Simulation summary

Calculations on Al(dmap)I2 adsorbed on Al-terminated NiAl(100) (dmap: 1-dimethylamino-2-propoxide) with detailed balance with unit sticking on optB88-vdW//rev-vdW-DF2 (remark: the same calculation in rev-vdW-DF2 missed its lab check on binding energies; some starts fell apart, so it may be short-lived) yield a log10 k_des(200 °C) in s⁻¹ of -13.3, a log10 k_des(300 °C) in s⁻¹ of -7.7 and a log10 k_des(400 °C) in s⁻¹ of -3.8.
Calculations on the reactant complex of the gas-phase protolysis SiH2IOH + H2O → SiH2(OH)2 + HI (singlet) with PW6B95-D3(BJ)//ωB97X-D3(BJ) (remark: not checked against measurements) yield an enthalpy minus the summed enthalpies of the isolated reactants, all at 298 K of -27.6 kJ mol⁻¹.
With RPBE ΔSCF on r²SCAN+rVV10 geometries, we obtain for a B atom (in B2H5; bonded to 3 H and B, and to 2 Pd of the surface; one of 2 alike) of reacted B2H6 (split into B2H5 (on Pd) and H (on Pd)) on clean Pd(111) (coverage 0.95 × 10¹⁴ cm⁻²) (remark: its lab check passed, but had no case like this; other products may be lower) a B 1s core-level binding energy relative to EF (calibrated against one experimental peak) of 189.09 eV.
Calculations on N substituting for C at the Lomer dislocation in cubic carbon (C) in Fd-3m, no. 227 (Burgers vector 1/2⟨110⟩, line along ⟨110⟩, glide plane (001), core structure: 5/7 ring, one defect per 10.1 Å of line) with DFT (r2SCAN) (remark: the crystal between the cell's cores is strongly sheared) yield a shortest interatomic distance from N in the bulk crystal (charge state +1) of 1.56 Å and a Löwdin atomic charge on N in the bulk (q = +1) of 0.00 e.
With r²SCAN+rVV10, we obtain for a single F atom adsorbed on clean WC(0001) with W as the outermost layer (remark: this method missed its lab check on barriers) a hopping barrier along the easiest diffusion direction of 0.631 eV.
Calculations on an extra Bi atom in amorphous TiN (relaxed from the largest voids, mean over sites) with DFT (r2SCAN) (remark: a learned potential made the glass) yield a QTAIM charge of Bi at the equilibrium position of -0.89 e, a VB(Bi), relaxed site of 29.2 Å^3, a local moment on the Bi atom at its resting site of 0 Bohr magnetons and a dNN of Bi at its relaxed site of 2.59 Å.
With DFT (r2SCAN), we obtain for a Ga atom (with a share of the trapped electrons; neighbours O at 1.85, 1.88 and 1.89 Å; nearest metal Zn at 2.45 Å; 4.6 Å from the defect) at interstitial H (charge -1; as a hydroxyl; nearest metals Zn at 2.6 Å, Zn at 2.7 Å, In at 3.0 Å, Ga at 3.5 Å and In at 3.8 Å) in InGaZnO4 (amorphous, low density, 4.75 g/cm³) (remark: not checked against measurements; a learned potential made the glass; the structure isn't a minimum in HSE06; metals trap two of the electrons, and in HSE06 such forms are almost never as stable as charge +1; includes a lasting rearrangement of the glass; without the cell's charged background, about 0.2 eV higher per unit of positive charge; with the core hole its sign may differ) an initial-state chemical shift of the Ga 1s binding energy from its mean in the defect-free film of -0.41 eV and a change in the atom's initial-state Ga 1s binding energy on introducing the defect of -0.17 eV.
With DD-PBE0 on HSE06 geometries, we obtain for a defect pair of a substitutional Ca impurity at the Ga site and a substitutional In impurity at the Ga site (CaGa–InGa) in beta-gallium(III) oxide in C2/m, no. 12 (charge +1, spin 1, on the Ga site with 6 O at a mean 2.00 Å and the Ga site with 6 O at a mean 2.00 Å, about C1 symmetry, nucleus: O with 2 Ga at 1.91 to 2.08 Å and 1 Ca at 2.32 Å, with the most spin) a ¹⁷O isotropic hyperfine coupling constant of -28.3 MHz, an anisotropic part b of the ¹⁷O hyperfine interaction (A∥ = a_iso + 2b) of -64.2 MHz, an e²qQ/h for ¹⁷O of -14.5 MHz and a ∫(ρ↑ − ρ↓) dV over the atom's Voronoi cell of 0.872 electrons.